Simulation summary

r2SCAN+rVV10 gives a hydrogen interstitial defect (H<sub>i</sub>) in HgSbAs (R3m) a binding energy of a single interstitial H atom of -0.56 eV, an effective volume of one added hydrogen atom of -5.8 Å3 and a total magnetic moment of the cell with one extra H atom relative to the pristine cell of 0.00 μB.

r2SCAN predicts that the (12-32) surface of AgAu6Sc7O14 (R-3) has an IP of 5.13 eV.